First-principles data

When CoCp2 adsorbed on dried amorphous SiO2, with strained, exposed Si and 1.4 free OH per nm² (associative (non-dissociative) adsorption at 0.69 nm⁻²) is calculated with r²SCAN+rVV10 (remark: one small patch, and a learned potential made the glass; the surface is metastable, as it has a lower form), the substrate deformation energy E_def,sub is 1.25 eV, the E_def(adsorbate) is 0.44 eV, the interaction energy between the distorted adsorbate and distorted surface is -2.67 eV and the nonlocal vdW term of the adsorption energy is -0.41 eV.
When SiMe3(NMe2) adsorbed on bare monoclinic HfO2(001) (associative (non-dissociative) adsorption at 0.95 nm⁻²) is calculated with r²SCAN+rVV10 (remark: the surface is metastable, as it has a lower form; a bond of the surface opens), the substrate deformation energy E_def,sub is 0.58 eV, the E_def(adsorbate) is 0.45 eV, the interaction energy between the distorted adsorbate and distorted surface is -2.59 eV and the nonlocal vdW term of the adsorption energy is -0.58 eV.
When HNEtMe adsorbed on hydroxylated α-Al2O3(0001), with 15.3 bridging OH per nm² (associative (non-dissociative) adsorption at 0.73 nm⁻²) is calculated with r²SCAN+rVV10, the substrate deformation energy E_def,sub is 0.04 eV, the E_def(adsorbate) is 0.01 eV, the interaction energy between the distorted adsorbate and distorted surface is -0.75 eV and the nonlocal vdW term of the adsorption energy is -0.27 eV.